Calculated properties

| formula | symmetry | case | method | remark | result |
|---|---|---|---|---|---|
| Ti$_6$ZnTe$_2$ | P$\bar{6}$2m | (10$\bar{1}$0) surface, 6.1 Å thick film | r2SCAN+rVV10+SOC | - | DOS near E$_F$ (about ±0.2 eV) 1.568 states/eV per atom |
| Ti$_3$TaRu$_4$ | P4/mmm | (1 1 0) surface, 4.3 Å thick film | HSE | doubtful | DOS near E$_F$ (about ±0.2 eV) 0.458 states/eV per atom |
| V$_9$Cu | Cmmm | (0 1 0) surface, 7.9 Å thick film | HSE03 | - | DOS near E$_F$ (about ±0.2 eV) 0.906 states/eV per atom |
| HfCoAl | P$\bar{6}$2m | (10$\bar{1}$0) surface, 11.8 Å thick film | HSE | - | DOS near E$_F$ (about ±0.2 eV) 0.567 states/eV per atom |
| CaNi$_2$In$_2$ | I4/mmm | - | GGA-PBEsol | - | DOS near E$_F$ (about ±0.2 eV) 0.633 states/eV per atom; G$_H$ 24.59 GPa; Hill-averaged Young's modulus 67.20 GPa; single-crystal elastic constant C11 119.7 GPa; single-crystal elastic constant C12 54.26 GPa; single-crystal elastic constant C13 74.46 GPa |
| Pt$_3$Cu$_4$ | I4/mmm | (1 0 0) surface, 4.1 Å thick film | GGA-PBEsol | - | DOS near E$_F$ (about ±0.2 eV) 0.880 states/eV per atom |
| Cr3Rh7 | C2/m | - | r²SCAN | not the ground state | DOS near E$_F$ (about ±0.2 eV) 0.920 states/eV per atom; degree of spin polarisation around E$_F$ 30.57 %; largest single-site spin moment (m$_{max}$) 2.827 μB |
| InVSe$_2$ | P$\bar{6}$m2 | (11$\bar{2}$0) surface, 8.2 Å thick film | LDA | - | DOS near E$_F$ (about ±0.2 eV) 0.622 states/eV per atom |